* second intermediate (Int2) for H2PO4⁻ attack on Zr(OH)3-OZr(OH)3 (a cluster representing ZrO2) leading to Zr–O bond rupture in water, 3 further explicit waters, etchant at 1 mol/L, a path on which the metal first binds the new group; at this point: with the bond whole and a new group other than water on the metal: ωB97M-V/SMD//B3LYP-D4 Zr(central)–O(leaving) Wiberg index 0.21, IAO atomic charge on the departing O atom -0.70 e